Calculated properties

Calculations on Re₂S₇SeW₂ (No. 156) with DFT-r2SCAN yield a density of states within about 0.4 eV of the Fermi level of 0.464 states/eV per atom.
Calculations on CuOSeY (No. 129) (at 7.5 GPa) with DFT-PBEsol (remark: without LO-TO splitting) yield a top optical phonon of 554 cm⁻¹.
Calculations on FeCuB2 (Imm2) with OFR2 yield a density of states within about 0.2 eV of the Fermi level of 0.469 states/eV per atom and a mean Fermi velocity of 3.639 10⁵ m/s.
Calculations on LaYAg₂ intermetallic (No. 225) with DFT-r2SCAN yield an energy of formation of -0.28 eV per atom.
With EV93, we obtain for RbNaPtH₂ (rubidium sodium platinum hydride) (No. 160) a mean electronic relative permittivity of 3.558, a long-wavelength refractive index (mean over directions) of 1.886 and a birefringence (extraordinary less ordinary index) of -0.278.
With evGW@r2SCAN, we obtain for Ca₆SSe₅ (No. 12) a computed band gap of 4.38 eV.
Calculations on Hf2Sn (I4/mcm) with PET-OMat-S (machine-learned potential) yield an energy of formation of -0.29 eV per atom.
Calculations on Nb5Hf (C2/m) (-1% uniaxial strain along [100]) with HSE12s+SOC yield a volume of 18.6 Å³ per atom.
Calculations on Sr₂CaRuSe₆ (strontium calcium ruthenium selenide) (No. 87) with DFT-r2SCAN yield a density of 5.046 g/cm³, a mean distance to the nearest neighbour of 2.686 Å, a lattice constant a of 6.701 Å, a lattice constant c of 11.59 Å and a mean distance from the Se site to its first shell of neighbours of 2.549 Å.
Calculations on CaBiO₃ (calcium bismuth oxide) (No. 146) (at 15 GPa) with r2SCAN+D3(BJ)-ATM (remark: without LO-TO splitting) yield a top optical phonon of 686 cm⁻¹.
Calculations on GeSe₄Sn (No. 12) (+1.5% biaxial strain in the (100) plane, other dimensions held) with rVV10 yield a computed band gap of 0.00 eV.
With DFT-PBEsol, we obtain for MgCd₂ZnO₄ (magnesium cadmium zinc oxide) (No. 25) a computed band gap of 0.39 eV.
With DFT (LDA), we obtain for CaAgGaTe₃ (calcium silver gallium telluride) (No. 8) (remark: doubtful: the gap is so narrow that the bands may be inverted) a hole mass (harmonic mean over directions) of 0.435 m_e.
Calculations on CdSiF6 (Fm-3m) with SCAN+rVV10 yield an energy of formation of -3.05 eV per atom.
With HISS, we obtain for Al₅As₂P₃ (No. 44) a computed smallest direct gap of 2.342 eV.
Calculations on In₄AlSb₅ (indium aluminum antimonide) (No. 160) with DFT-HSE06 yield a computed band gap of 0.57 eV.